With r2SCAN+rVV10, we obtain for Hg2InCl (Cmcm) a shortest In–Cl distance of 2.80 Å and a minimum Hg–Hg interatomic distance of 3.04 Å.
With DFT (r2SCAN), we obtain for La2Ni16Zn (R3m) a ΔEf of -0.15 eV per atom.